Computed values

crystal	symmetry	system	method	remark	result
Mo	No. 229	Pt impurity on the (110) surface, unreconstructed vicinal (5 4 -1) surface, steps along [1-11], terrace width 11.5 Å, one Pt atom per 8.1 Å of step length	DFT-PBEsol	the same calculation in r2SCAN+rVV10 missed its lab check	step binding energy (most stable step site vs. most stable terrace site, positive if the step is favored) 0.21 eV; step energy change Δβ per unit length (Pt moved from terrace to step) -26 meV/Å; base-10 logarithm of the occupation of the most favourable step site relative to the most favourable terrace site (dilute Boltzmann approximation, 25 °C) 3.5; base-10 logarithm of the occupation of the most favourable step site relative to the most favourable terrace site (dilute Boltzmann approximation, 200 °C) 2.2; base-10 logarithm of the occupation of the most favourable step site relative to the most favourable terrace site (dilute Boltzmann approximation, 400 °C) 1.6
Cu	Fm-3m	adsorbed atomic Si on the (111) surface, unreconstructed, with the A step (close-packed, with a square microfacet), on the vicinal (557) surface with terraces 12.4 Å wide, one Si per 7.6 Å of step	r²SCAN+rVV10 on rescaled PBEsol geometries	this method missed its lab check	step binding energy (most stable step site vs. most stable terrace site, positive if the step is favored) 1.05 eV; step energy change Δβ per unit length (Si moved from terrace to step) -138 meV/Å; base-10 logarithm of the occupation of the most favourable step site relative to the most favourable terrace site (dilute Boltzmann approximation, 25 °C) 17.7; base-10 logarithm of the occupation of the most favourable step site relative to the most favourable terrace site (dilute Boltzmann approximation, 200 °C) 11.1; base-10 logarithm of the occupation of the most favourable step site relative to the most favourable terrace site (dilute Boltzmann approximation, 400 °C) 7.8